First-principles data

Within SevenNet-l3i5+D3(BJ) (machine-learned potential), CdSe$_2$Zn (space group No. 115) is found to have an E$_f$ of -0.6 eV atom⁻¹.
Within WC, Al$_2$B$_3$GaN$_6$ (space group No. 156) is found to have an E$_f$ of -1.1 eV atom⁻¹.
Ag$_2$ClI (space group No. 99) was studied in r²SCAN+D4, where its E$_f$ equals -0.5 eV atom⁻¹.
PbSi3C2Ge2 (space group P3m1) was studied in PBEsol (remark: doubtful: it includes the strain energy of another functional's geometry), where its E$_f$ equals 0.2 eV atom⁻¹.
AsGa$_3$N$_4$ (space group No. 156) was studied in rSCAN (remark: doubtful: it includes the strain energy of another functional's geometry), where its E$_f$ equals -0.1 eV atom⁻¹.
Within MS2, CdIr$_3$N (space group No. 221) (remark: doubtful: it includes the strain energy of another functional's geometry) is found to have an E$_f$ of 0.7 eV atom⁻¹.
C$_6$Dy$_4$Fe$_3$ (space group No. 166) was studied in PBE, where its E$_f$ equals 0.5 eV atom⁻¹.
InGa5As6 (space group P3m1) was studied in PET-OMAD-S (machine-learned potential), where its E$_f$ equals -0.3 eV atom⁻¹.
Within PBE, HfNbO4 (space group P-4m2, no. 115) is found to have an E$_f$ of -2.9 eV atom⁻¹.
Zr4CoHg (space group I422) was studied in PBE, where its E$_f$ equals -0.1 eV atom⁻¹.
Within SevenNet-l3i5 (machine-learned potential), AuGa$_3$ (space group No. 194) (remark: doubtful: it includes the strain energy of another functional's geometry) is found to have an E$_f$ of 0.0 eV atom⁻¹.
In experiments on AlN (P63mc), the formation enthalpy is -318 kJ/mol (hexagonal, 298 K). Within PBEsol, AlN (aluminum nitride) is found to have an E$_f$ of -1.5 eV atom⁻¹.
InO$_6$Sc$_3$ (space group No. 8) was studied in vdW-DF2, where its E$_f$ equals -3.3 eV atom⁻¹.
S$_8$Sn$_3$Ti (space group No. 6) was studied in LDA (remark: doubtful: it includes the strain energy of another functional's geometry), where its E$_f$ equals -0.7 eV atom⁻¹.
Within SevenNet-l3i5 (machine-learned potential), GeMoSi$_5$W$_2$ (space group No. 8) is found to have an E$_f$ of -0.3 eV atom⁻¹.
Within SCAN, Pb$_4$SSe$_3$ (space group No. 187) is found to have an E$_f$ of -0.5 eV atom⁻¹.